Simulation summary

Calculations on Be2CaAs2 (P-3m1) with r²SCAN yield a crystallographic density D_x of 3.92 g/cm3 and a cohesive energy per atom of 3.84 eV atom⁻¹.

Calculations on Ra2CsSbBr2 (P-3m1) with r2SCAN+rVV10 yield a crystallographic density D_x of 5.22 g/cm3, an energy relative to competing phases of 26 meV/atom and a cohesive energy per atom of 3.44 eV atom⁻¹.

Calculations on Co2Ni2PtBe (P4/mmm) with r²SCAN yield a crystallographic density D_x of 11.07 g/cm3, an energy relative to competing phases of 125 meV/atom, a cohesive energy per atom of 4.85 eV atom⁻¹ and a density of states at the Fermi level of 0.54 per eV per atom.

Calculations on AlPdKCl6 (P21/m) with r²SCAN yield a crystallographic density D_x of 2.17 g/cm3, an energy relative to competing phases of 39 meV/atom and a cohesive energy per atom of 3.36 eV atom⁻¹.

Calculations on Co2Cs2O5 (Cccm) with r2SCAN+U yield a crystallographic density D_x of 4.17 g/cm3 and an energy relative to competing phases of 117 meV/atom.

Calculations on BC2N (R3m) with r²SCAN yield a crystallographic density D_x of 3.48 g/cm3, an energy relative to competing phases of 281 meV/atom and a cohesive energy per atom of 6.96 eV atom⁻¹.

With r2SCAN+U, we obtain for CrWF6 (R-3) a crystallographic density D_x of 5.62 g/cm3 and an energy relative to competing phases of -25 meV/atom.

Calculations on SnLiN (P63mc) with vdW-DF-cx yield a crystallographic density D_x of 5.03 g/cm3 and an energy relative to competing phases of 44 meV/atom.

With r²SCAN, we obtain for EuOS (Cmce) a crystallographic density D_x of 6.17 g/cm3, an energy relative to competing phases of 35 meV/atom, a cohesive energy per atom of 5.05 eV atom⁻¹ and a density of states at the Fermi level of 0.78 per eV per atom.

Calculations on AlOHF2 (Pnma) with PBE yield a crystallographic density D_x of 2.78 g/cm3, an energy relative to competing phases of 24 meV/atom and a cohesive energy per atom of 4.90 eV atom⁻¹.

With r²SCAN, we obtain for CdLuCsS3 (R3m) a crystallographic density D_x of 5.26 g/cm3 and an energy relative to competing phases of 19 meV/atom.

With r²SCAN, we obtain for AlCu3Rb2F12 (C2) a crystallographic density D_x of 4.03 g/cm3, an energy relative to competing phases of 8 meV/atom and a cohesive energy per atom of 4.10 eV atom⁻¹.

Calculations on Zn2NCl (Pna21) with r2SCAN+rVV10 yield a crystallographic density D_x of 4.56 g/cm3, an energy relative to competing phases of -100 meV/atom and a cohesive energy per atom of 3.05 eV atom⁻¹.

With PBE, we obtain for Na2CaSb2 (P42/mnm) a crystallographic density D_x of 3.61 g/cm3, an energy relative to competing phases of 60 meV/atom, a cohesive energy per atom of 2.44 eV atom⁻¹ and a density of states at the Fermi level of 0.12 per eV per atom.

Calculations on CsOH (Cmc21) with PBE yield a crystallographic density D_x of 4.18 g/cm3, an energy relative to competing phases of -138 meV/atom and a cohesive energy per atom of 3.31 eV atom⁻¹.

Calculations on Pt2HfAl (P63/mmc) with r²SCAN yield a crystallographic density D_x of 14.61 g/cm3, an energy relative to competing phases of -67 meV/atom, a cohesive energy per atom of 6.56 eV atom⁻¹ and a density of states at the Fermi level of 0.42 per eV per atom.

With r²SCAN, we obtain for Sn2RhY (Cmcm) a crystallographic density D_x of 7.61 g/cm3, an energy relative to competing phases of 98 meV/atom, a cohesive energy per atom of 4.69 eV atom⁻¹ and a density of states at the Fermi level of 0.43 per eV per atom.

Calculations on Na2Sn3Br8 (P-4m2) with r2SCAN+rVV10 yield a crystallographic density D_x of 4.14 g/cm3, an energy relative to competing phases of 60 meV/atom and a cohesive energy per atom of 2.96 eV atom⁻¹.

With r²SCAN, we obtain for ThTl2OF4 (Amm2) a crystallographic density D_x of 7.84 g/cm3, an energy relative to competing phases of 105 meV/atom and a cohesive energy per atom of 5.10 eV atom⁻¹.

Calculations on BP3N6 (P-1) with PBE yield a crystallographic density D_x of 3.12 g/cm3, an energy relative to competing phases of 48 meV/atom and a cohesive energy per atom of 5.25 eV atom⁻¹.

With r2SCAN+rVV10, we obtain for HgCdP2S6 (P-31c) a crystallographic density D_x of 4.28 g/cm3, an energy relative to competing phases of 10 meV/atom and a cohesive energy per atom of 3.17 eV atom⁻¹.

With r²SCAN, we obtain for La3BN4 (Pnma) a crystallographic density D_x of 6.41 g/cm3, an energy relative to competing phases of 41 meV/atom and a cohesive energy per atom of 6.16 eV atom⁻¹.

With r2SCAN+U, we obtain for zircon-type CrTbO4 a crystallographic density D_x of 5.73 g/cm3 and an energy relative to competing phases of -13 meV/atom.

With r²SCAN, we obtain for MnPdGa4 (P42/mmc) a crystallographic density D_x of 7.48 g/cm3, an energy relative to competing phases of 40 meV/atom, a cohesive energy per atom of 3.40 eV atom⁻¹ and a density of states at the Fermi level of 0.32 per eV per atom.

With r2SCAN+rVV10, we obtain for Tl2SnAs2O6 (P-3m1) a crystallographic density D_x of 7.04 g/cm3, an energy relative to competing phases of 10 meV/atom and a cohesive energy per atom of 4.22 eV atom⁻¹.

With r²SCAN, we obtain for NaNH2 (I-4) a crystallographic density D_x of 1.33 g/cm3, an energy relative to competing phases of -81 meV/atom and a cohesive energy per atom of 3.05 eV atom⁻¹. Measurements on NaNH2 (orthorhombic, Fddd) find a density of 1.39 g/cm³.

Calculations on Ru2MgGe (Fm-3m) with r²SCAN yield a crystallographic density D_x of 8.98 g/cm3, an energy relative to competing phases of 115 meV/atom, a cohesive energy per atom of 4.71 eV atom⁻¹ and a density of states at the Fermi level of 0.86 per eV per atom.

With r²SCAN, we obtain for Pd5CuBi4 (Pmm2) (no spin) a crystallographic density D_x of 11.85 g/cm3, a cohesive energy per atom of 3.53 eV atom⁻¹ and a density of states at the Fermi level of 0.421 per eV per atom.

With r²SCAN, we obtain for type-VII clathrate SrB3C3 a crystallographic density D_x of 4.48 g/cm3, a cohesive energy per atom of 6.14 eV atom⁻¹ and a density of states at the Fermi level of 0.13 per eV per atom.

With PBE, we obtain for ZrY2As2 (P4/mbm) a crystallographic density D_x of 6.17 g/cm3, a cohesive energy per atom of 5.23 eV atom⁻¹ and a density of states at the Fermi level of 1.08 per eV per atom.

With r²SCAN, we obtain for TiCuLi2O4 (I-4m2) a crystallographic density D_x of 4.40 g/cm3, an energy relative to competing phases of 81 meV/atom and a cohesive energy per atom of 5.15 eV atom⁻¹.

Calculations on ScTiN2 (R-3m) with PBE yield a crystallographic density D_x of 4.83 g/cm3, an energy relative to competing phases of -9 meV/atom, a cohesive energy per atom of 6.81 eV atom⁻¹ and a density of states at the Fermi level of 0.34 per eV per atom.